DFT results

δ-Cr, substitutional Si atom (14-fold site), 1 of 32 replaced by HSE06 hybrid DFT → ΔE_sub -0.75 eV
rhombohedral C6Ca, Zr-for-Ca substitution, 1 of 8 replaced by DFT (PBEsol) (remark: doubtful) → ΔE_sub 1.18 eV
GaNb6Ti (Amm2), Mn-for-Ti substitution, 1 of 4 replaced by r2SCAN meta-GGA → ΔE_sub 0.95 eV
BaF4Mg (Cmc2_1), Zn-for-Mg substitution, 1 of 4 replaced by PET-OMat-S (machine-learned potential) → ΔE_sub 3.61 eV